Task: estimate the DFT-HSE06 result for monoclinic ordered CsK0.5Rb0.5Se3 (space group Cm).
Answer: theoretical band gap 1.79 eV

Task: estimate the PET-OMAD-S (machine-learned potential) result for orthorhombic ZnGaSnAs3 (space group Imm2) (remark: without LO-TO splitting).
Answer: top optical phonon 251 cm-1

Task: estimate the HSEsol result for cubic uranium trialuminide (space group Pm-3m) (+2.25% [001] uniaxial strain) (remark: not the ground state; doubtful).
Answer: lowest optical phonon at the zone centre (negative if imaginary) 163.3 cm⁻¹

Q: What does DFT-PBEsol give for USSe (space group Pnma) (+0.5% uniaxial strain along [100])?
A: The volume is 20.4 Å³/atom.